| crystal | space group | system | functional | distance from the Nb atom to its nearest neighbour, P (charge +1) [Å] | displacement of the Nb atom from the lattice site (charge +1) [Å] | distance from the Nb atom to its nearest neighbour, P (charge 0) [Å] | displacement of the Nb atom from the lattice site (charge 0) [Å] |
|---|---|---|---|---|---|---|---|
| cubic ordered Ga0.75Al0.25P | P-43m | Nb(Al), alloy with ordered site occupancies | r²SCAN | 2.44 | 0.02 | 2.46 | 0.01 |